DFT results

PBEsol gives ordered Al0.25Ga0.75N (P-43m) a bulk elastic modulus of 191 GPa.

MACE-MPA-0 (machine-learned potential) predicts that TiRu3Ta2 (P-3m1) has a bulk elastic modulus of 213 GPa.

PBEsol predicts that cubic BAs has a bulk elastic modulus of 139 GPa. Measurements on it find a bulk modulus of 148 GPa (cubic).

PBEsol gives dolomite-type MgCdC2O6 (R-3) a bulk elastic modulus of 109 GPa.